Computed values

a-InGaZnO4 obtained at a quenching rate of 3 K ps⁻¹, O atom (bonded to 1 Ga and 3 Zn; 3.07 Å from the defect) at interstitial H (charge -1; as a hydroxyl; nearest metals Ga at 2.6 Å, Ga at 2.6 Å, Zn at 3.1 Å, Zn at 3.1 Å and Zn at 3.2 Å) / LAK on r²SCAN geometries (remark: such values missed their lab check; a learned potential made the glass; metals trap two of the electrons, and in HSE06 such forms are almost never as stable as charge +1; includes a lasting rearrangement of the glass) / ¹⁷O C_Q: -2.24 MHz